Calculated properties

1. tetragonal HfTiGe (P4/nmm), neutral point defect V_Ge, calculated in a cell of 24 atoms: r²SCAN-L average DOS within approximately ±0.4 eV of the Fermi level 0.863 states/eV per atom
2. TiO (P-62m), Ge substituting for Ti (6-fold site), 1 in 18: DFT-LDA average DOS within approximately ±0.4 eV of the Fermi level 0.202 states/eV per atom